Q: What does r2SCAN+rVV10 give for EuAl2Cl8 in P2/c?
A: The site-projected magnetic moment of Eu is 6.90 Bohr magnetons.

Q: What does DFT-r2SCAN give for Y2Co14B in P4_2/mnm, No. 136?
A: The site-projected magnetic moment of B is -0.11 Bohr magnetons.

Task: estimate the DFT-r2SCAN result for YCu3Pd4O12 in Im-3, No. 204.
Answer: site-projected magnetic moment of Cu 0.57 Bohr magnetons, site-projected magnetic moment of Pd 0.13 Bohr magnetons and site-projected magnetic moment of O 0.08 Bohr magnetons

Task: estimate the DFT-r2SCAN result for Am6TeO12 in R-3, No. 148.
Answer: site-projected magnetic moment of Am 5.32 Bohr magnetons

Q: What does DFT-r2SCAN give for Sc3FeZn2 in P4/mmm, No. 123?
A: The site-projected magnetic moment of Fe is 2.40 Bohr magnetons.

Q: What does DFT-r2SCAN give for CsRbTcF6 in P-31c, No. 163?
A: The site-projected magnetic moment of Tc is 1.74 Bohr magnetons and the site-projected magnetic moment of F is 0.07 Bohr magnetons.

Q: What does r2SCAN+rVV10 give for Na2UGeTe4 in P2/m, No. 10?
A: The site-projected magnetic moment of U is 2.14 Bohr magnetons.

Task: estimate the r2SCAN+U result for La2MgVO6 in R-3, No. 148.
Answer: site-projected magnetic moment of V 0.79 Bohr magnetons

Q: What does DFT-r2SCAN give for La5Ge2Si in I4/mcm, No. 140?
A: The site-projected magnetic moment of Si is -0.04 Bohr magnetons.

Q: What does r2SCAN+U give for V4OF11 in C2, No. 5?
A: The site-projected magnetic moment of O is 0.18 Bohr magnetons.

Task: estimate the DFT-r2SCAN result for CeNiP in P63/mmc.
Answer: site-projected magnetic moment of Ni -0.13 Bohr magnetons

Task: estimate the DFT-r2SCAN result for Ba10Ag4Au in R-3m, No. 166.
Answer: site-projected magnetic moment of Au 0.05 Bohr magnetons

Task: estimate the DFT-r2SCAN result for Ti2Co3Ni3 in Pmmm, No. 47.
Answer: site-projected magnetic moment of Ti -0.43 Bohr magnetons

Task: estimate the r2SCAN+U result for Cu3MgMn4O12 in Im-3, No. 204.
Answer: site-projected magnetic moment of Cu -0.62 Bohr magnetons, site-projected magnetic moment of Mn 2.56 Bohr magnetons and site-projected magnetic moment of O -0.07 Bohr magnetons

Task: estimate the DFT-r2SCAN result for Ni3Ir in C2/m, No. 12.
Answer: site-projected magnetic moment of Ir 0.57 Bohr magnetons

Task: estimate the r2SCAN+U result for MgFeCrO4 in P4_122, No. 91.
Answer: site-projected magnetic moment of Fe 3.79 Bohr magnetons and site-projected magnetic moment of Cr -2.35 Bohr magnetons